Computed values

Task: estimate the HSE06 ΔSCF on r2SCAN+rVV10 geometries result for a C atom (in C10H23MoN3; bonded to N and 3 C; one of 2 alike) of the adsorbed product of the step O-Mo(NtBu)2(NMe2)* + O → O-Mo(NtBu)2(NMeCH2)* + OH (earlier: Mo(NtBu)2(NMe2)2 binds at O-H and loses NMe2 as HNMe2) on SiO2(101) (α-cristobalite, single SiOH: 4.9 nm⁻²) (at a coverage of 0.61/nm²) (remark: its lab check passed, but had no case like this; the product may have lower forms).
Answer: core-level C 1s binding energy (from the vacuum level of the adsorbate-free surface, calibrated to one measured line) 291.22 eV

Task: estimate the PBEsol ΔSCF on r2SCAN+rVV10 geometries result for a C atom (in CH3; bonded to 3 H, and to 3 Mo of the surface) of reacted AlMe2Cl (split into CH3AlCl (on Mo and O) and CH3 (on Mo)) on Mo(110), with half a layer of O in threefold hollows (2×1) (coverage 0.89 per nm²) (remark: its lab check passed, but had no case like this; other products may be lower).
Answer: core-level C 1s binding energy (from the Fermi level, calibrated to one measured line) 283.88 eV

Q: What does PBEsol ΔSCF on r2SCAN+rVV10 geometries give for a C atom (bonded to 3 H and C) of intact adsorbed EtSH on clean monoclinic HfO2(001) slab (at a coverage of 0.95/nm²) (remark: its lab check passed, but had no case like this; the surface is metastable, as it has a lower form; at best metastable, as a reacted form is lower)?
A: The core-level C 1s binding energy (from the vacuum level of the adsorbate-free surface, calibrated to one measured line) is 290.68 eV.

Task: estimate the RPBE ΔSCF on r2SCAN+rVV10 geometries result for a C atom (bonded to O and Ru of the surface) of reacted CF (split into CO (with O from the slab, on Ru) and F (on Ru)) on (2×2)-O/Ru(0001) (0.25 ML, hcp hollow) (at a coverage of 0.99/nm²) (remark: its lab check passed, but had no case like this; other products may be lower).
Answer: core-level C 1s binding energy (from the Fermi level, calibrated to one measured line) 285.44 eV